First-principles data

[HSE06] K₂NaIBr₂ (space group Immm, #71): average bond length from Br to its 6 closest atoms = 3.267 Å